Within HSE06@PBE, LaAgO$_2$ in R$\bar{3}$m, #166 (at 2.5 GPa) is found to have a calculated minimum direct band gap of 4.395 eV.
A free-standing 2D crystal of BiGeSbTe4 was studied in DFT-HSE06, where its calculated minimum direct band gap equals 0.802 eV.